When a freestanding sheet of Sb2STe2 [R3m] (2 layers) is calculated with PBE+D3(BJ), the cleavage energy is 0.5 J/m2.